Crystal & Space group & Case & Method & Energy relative to the unstrained cell [meV/atom] & Mean in-plane stress, positive in tension [GPa] \\
\hline
tetragonal HfZrTi2O8 & No. 82 & biaxial ε∥ = -1.2%, (001) plane & MACE-MPA-0 (machine-learned potential) & 4.297 & -5.275 \\